First-principles data

At the r2SCAN level, BaPdZn2Ga (Imm2) (remark: metallic, and in good metals electrons carry most of the heat) shows a bulk over shear modulus of 3.35, a longitudinal sound speed of 3.26 km/s, a transverse sound speed of 1.51 km/s, a mean sound speed of 1.70 km/s, a Debye temperature of 181 K and a minimum lattice thermal conductivity of 0.45 W/(m K).